zinc-blende ZnS in F-43m, interstitial H, charge +1, C3v symmetry, local vibrational mode: the highest of 4 found about its light atoms, mainly a stretch of S-H by r2SCAN -> deuterium isotopic shift Δν in the harmonic approximation (D substituted for the defect H) -747.5 cm-1, H/D wavenumber ratio in the harmonic approximation on deuteration of the defect 1.394, harmonic frequency shift Δω for ³⁴S substituting for one ³²S at a distance of 1.34 Å from the defect's hydrogen -2.2 cm-1
elementary step H2O* → OH* + H* at the Al/Ru-terminated (110) surface of RuAl by harmonic transition-state theory on optB88-vdW//rev-vdW-DF2 (remark: the same calculation in rev-vdW-DF2 missed its lab check on barriers) -> 200 °C forward rate constant, log10(k/s⁻¹) 8.0, 300 °C forward rate constant, log10(k/s⁻¹) 8.7, 400 °C forward rate constant, log10(k/s⁻¹) 9.2, 300 °C reverse rate constant per site at unit coverages, log10(k/s⁻¹) 0.6, reactive sticking coefficient at 300 °C (log10) -1.9
the reaction SiH3CH3* → CH3* + SiH3* on Ru/Si-terminated CsCl-type RuSi(110) precovered with 2.1 tmm per nm², 0.97 nm² cell, tmm: trimethylenemethane by harmonic transition-state theory on optB88-vdW//rev-vdW-DF2 (remark: the same calculation in rev-vdW-DF2 missed its lab check on clean surfaces' barriers; the surface itself rearranges) -> 300 °C reverse rate constant per site at unit coverages, log10(k/s⁻¹) -3.5, log10 of the reactive sticking coefficient at 300 °C, neglecting site blocking by the layer -10.6
amorphous Ga-Zn-O with Ga:Zn = 1:1, O atom (bonded to 2 Ga and 1 Zn; to 2 Ga and 2 Zn without the defect; 3.58 Å from the defect) at interstitial H (charge -1; as a hydroxyl; nearest metals Zn at 2.4 Å, Zn at 2.5 Å, Ga at 2.6 Å, Zn at 2.7 Å and Ga at 2.9 Å) by LAK on r2SCAN geometries (remark: such values missed their lab check; a learned potential made the glass; metals trap two of the electrons) -> ¹⁷O quadrupole coupling constant (C_Q) 3.81 MHz